Computed values

- HfRu3B (space group Pm-3m): DFT (PBE) magnetic moment per atom 0.00 μB per atom
- tetragonal Re2Al (space group I4/mmm): DFT (PBE) magnetic moment per atom 0.00 μB per atom
- orthorhombic CeBC3 (space group Pbam): DFT (PBE) magnetic moment per atom 0.12 μB per atom
- tetragonal Rb2ZrBr4Cl2 (space group I4/mmm): r2SCAN+rVV10 magnetic moment per atom 0.00 μB per atom